Simulation summary

Within r2SCAN, a Ga atom (bonded to 5 O; 3.13 Å from the defect) at interstitial H (charge +1; as a hydroxyl; nearest metals Zn at 2.5 Å, Zn at 2.5 Å, Zn at 2.5 Å, In at 2.6 Å and Zn at 3.1 Å) in amorphous In-Ga-Zn oxide (In:Ga:Zn = 1:3:6) (remark: not checked against measurements; a learned potential made the glass; without the cell's charged background, about 0.2 eV higher per unit of positive charge; with the core hole its sign may differ) is found to have an initial-state contribution to the Ga 1s binding energy shift from the average over Ga atoms in the defect-free film of 0.14 eV and an initial-state ΔBE(Ga 1s) vs. the same atom without the defect of 0.15 eV. scandium-doped wurtzite AlN (41.7% of cation sites) with dopants filling consecutive basal planes in turn (σ = 0, Al28Sc20N48 cell, lowest unconstrained +P → −P path found for 48 f.u.) was studied in r2SCAN (remark: not checked against measurements; its saddle is one of uniform reversal), where its activation barrier for ferroelectric switching equals 54.0 meV per formula unit. the Σ3 (552)/(112) [1-10] asymmetric tilt grain boundary in iridium, fcc phase was studied in r2SCAN (remark: this method missed its lab check), where its interfacial energy of the grain boundary equals 0.777 J/m² and its areal excess volume equals 0.15 Å. SrTiO3 in its perovskite form ((111) film at +1% biaxial strain, space group P1, pseudocubic axes a ≤ b ≤ c, single domain at 0 K and fixed strain) was studied in PBEsol (remark: the same calculation in r2SCAN+rVV10 missed its lab check; a very soft mode makes the permittivity uncertain normal to the film; functionals disagree over twofold along one direction; functionals disagree on how polar it is; the cell is polar, so this may be a frozen ferroelectric's response; omits the quantum motion that keeps real SrTiO3 non-polar), where its smallest eigenvalue of the static dielectric tensor equals 118, its intermediate principal static dielectric constant equals 175 and its largest principal static dielectric constant equals 448. An O atom (bonded to 1 In and 2 Zn; 2.77 Å from the defect) at interstitial H (charge -1; as H on metal; nearest metals Zn at 1.8 Å, Zn at 2.0 Å, Ga at 2.0 Å, Ga at 2.8 Å and Zn at 3.1 Å) in non-crystalline InGaZnO4 formed by cooling at 3 kelvin per picosecond was studied in r2SCAN (remark: not checked against measurements; a learned potential made the glass; usually not the lowest form at this charge; without the cell's charged background, about 0.2 eV higher per unit of positive charge; with the core hole its sign may differ), where its initial-state contribution to the O 1s binding energy shift from the average over O atoms in the defect-free film equals -0.41 eV and its initial-state ΔBE(O 1s) vs. the same atom without the defect equals -0.14 eV. an isolated pair of neutral Ga and Br atoms (lowest electronic state found, relative to the separate atoms) was studied in scalar-relativistic MP2 (remark: not checked against measurements), where its interaction potential at an internuclear distance of 1.4 Å equals 17.94 eV, its interaction potential at an internuclear distance of 1.5 Å equals 10.11 eV, its interaction potential at an internuclear distance of 1.6 Å equals 4.851 eV, its interaction potential at an internuclear distance of 1.8 Å equals -0.959 eV and its interaction potential at an internuclear distance of 2 Å equals -3.387 eV. Within PBEsol, the band of the skeletal bend at C bonded to C and three F (mixed with the skeletal bend at C bonded to C and two O; antisymmetric C-F stretch of CF bonded to C and two F; the 2nd highest in wavenumber of 4 such; one mode per cell) at the reacting site after the step OH* + CF3COOH → O2CCF3* + H2O on hydroxylated m-HfO2(-111) with 2.3 terminal and 2.3 bridging OH groups per nm² (simulation cell of 1.3 nm²) (remark: such values missed their lab check in r2SCAN+rVV10; the product may have lower forms) is found to have a harm. freq. of 598 1/cm. the Σ17 (530)[001] symmetric tilt boundary in bcc molybdenum containing copper impurities (replacing Mo, 3.46 solute atoms per nm²) was studied in r2SCAN, where its minimum Cu-Mo internuclear distance equals 2.43 Å, its net atomic charge of the Cu solute from Bader analysis equals -0.57 e and its segregation-induced normal expansion of the grain boundary, relative to the undecorated boundary equals -0.16 Å. Within r2SCAN, a Si dangling bond (backed by three O) with added H near the interface of SiO2 on Si(001) (model 4) (3.3 Å deep in a-SiO2, measured from interface 1) (remark: one site in one model; this method missed its lab check) is found to have a Si–H interatomic distance, q = 0 of 1.465 Å, a harmonic Si-H bond-stretching frequency, q = 0 of 2323 1/cm, an anharmonic Si-H stretch wavenumber, charge state 0 of 2262 1/cm, a harmonic Si–D stretching frequency, charge state 0 of 1671 1/cm and an anharmonic Si–D stretching-mode wavenumber (q = 0) of 1640 1/cm. Within r2SCAN, an In atom (neighbours O at 2.05, 2.19, 2.21, 2.31 and 2.49 Å; H at 1.84 Å; nearest metal In at 2.94 Å; 1.84 Å from the defect) at an O vacancy holding one H (charge -1; as H on metal; the missing O was bonded to 2 In and 2 Zn; nearest metals In at 2.2 Å, In at 2.2 Å, Zn at 2.5 Å, Zn at 2.9 Å and Zn at 3.0 Å) in amorphous In-Ga-Zn oxide (In:Ga:Zn = 2:1:2) (remark: not checked against measurements; a learned potential made the glass; it may ionize in a larger cell; metals trap two of the electrons, and in HSE06 such forms are almost never as stable as charge +1; includes a lasting rearrangement of the glass; without the cell's charged background, about 0.2 eV higher per unit of positive charge; with the core hole its sign may differ) is found to have an initial-state contribution to the In 1s binding energy shift from the average over In atoms in the defect-free film of -0.04 eV and an initial-state ΔBE(In 1s) vs. the same atom without the defect of -0.31 eV. gaseous SnClI (name: chloroiodotin) was studied in ωB97M-V//ωB97X-D3(BJ), where its weight of Sn-centered 5p orbitals in the relaxed anion's excess-electron orbital equals 86 %, its weight of I-centered 5p orbitals in the relaxed anion's excess-electron orbital equals 6 %, its weight of Cl-centered 3p orbitals in the relaxed anion's excess-electron orbital equals 5 % and its root-mean-square radius of the excess electron's orbital at the optimized anion geometry equals 2.1 Å. ZrO2 + 6.25 at.% Al (cation basis), orthorhombic Pbca, antipolar, with 1.56% of O sites empty to balance the dopant charge (epitaxially strained to the (111) plane of the polar phase at +3% biaxial strain, in its own lowest-energy orientation, single Zr30Al2O63 SQS) was studied in r2SCAN+rVV10 (remark: not checked against measurements), where its minimum pseudocubic lattice parameter equals 5.104 Å, its intermediate axis length of the pseudocubic unit cell equals 5.123 Å and its long-axis lattice parameter of the pseudocubic cell equals 5.315 Å.